First-principles data

Compound & Symmetry & System & Method & Distance from Cl to Si (the 4 nearest Si) [Å] & Stretching force constant between Cl and Si (the 4 nearest Si) [eV/Å²] \\
\hline
3C-SiC & F-43m & Cl on C's site, charge +2, 1 unpaired electron & r2SCAN & 2.31 & 1.6 \\